Calculated properties

Task: estimate the r²SCAN + SOC result for electrons in the conduction band of Sc3TlC in Pm-3m, No. 221 (remark: The undoped crystal's own electrons and holes change the coefficient by 10 μV/K or more up to 10²⁰ per cm³ at 300 K, up to 10²⁰ at 600 K and up to 10²¹ at 900 K, and the second set's often at heavier doping and lower temperature too. Those values, of which some even have their sign reversed, hang on the overlap, and on giving electrons and holes the same relaxation time. r2SCAN can close a real gap. HSE06 gives these bands no gap).
Answer: thermopower S with 1e+18 carriers/cm³ at 300 K -34 μV/K, thermopower S with 1e+19 carriers/cm³ at 300 K -41 μV/K, thermopower S with 1e+20 carriers/cm³ at 300 K -79 μV/K and thermopower S with 1e+21 carriers/cm³ at 300 K -61 μV/K

Q: What does r2SCAN give for MgZn2N2 in P-3m1, No. 164?
A: The Mg root mean square displacement (1D RMSD) at 298 K is 0.100 Å, the Zn root mean square displacement (1D RMSD) at 298 K is 0.092 Å and the N root mean square displacement (1D RMSD) at 298 K is 0.083 Å.

Task: estimate the r²SCAN+rVV10 and r²SCAN result for SrCaZnBi2 in Cmc2_1, No. 36.
Answer: stiffness matrix element C11 87.6 GPa, stiffness matrix element C12 33.1 GPa, stiffness matrix element C13 22.1 GPa, stiffness matrix element C22 70.7 GPa, stiffness matrix element C23 15.8 GPa and stiffness matrix element C33 54.2 GPa

Task: estimate the r2SCAN result for CaCoOS in P63mc (at 300 K).
Answer: upper cut-off frequency enclosing 50% of the integrated spectral thermal conductivity κ(ω) 79 1/cm and upper cut-off frequency enclosing 90% of the integrated spectral thermal conductivity κ(ω) 177 1/cm

Q: What does HSE06 + SOC give for electrons in the conduction band of RhAsS4 in C2/m, No. 12?
A: The thermopower S with 1e+18 carriers/cm³ at 600 K is -649 μV/K, the thermopower S with 1e+19 carriers/cm³ at 600 K is -452 μV/K, the thermopower S with 1e+20 carriers/cm³ at 600 K is -273 μV/K and the thermopower S with 1e+21 carriers/cm³ at 600 K is -148 μV/K.

Q: What does r2SCAN give for AgAl(SeO4)2 in C2/m, No. 12 (remark: has imaginary modes)?
A: The min. phonon freq. (imag. as negative) is -20 1/cm, the highest phonon frequency ω_max is 987 1/cm and the ωLO,max at Γ is 987 1/cm.

Task: estimate the r2SCAN result for Sr6SnO8 in Fm-3m, No. 225.
Answer: Sr root mean square displacement (1D RMSD) at 0 K 0.040 Å, Sn root mean square displacement (1D RMSD) at 0 K 0.031 Å and O root mean square displacement (1D RMSD) at 0 K 0.058 Å

Task: estimate the r2SCAN result for TmAgS2 in I4_1md, No. 109 (remark: 4f levels left out).
Answer: theoretical direct band gap 2.61 eV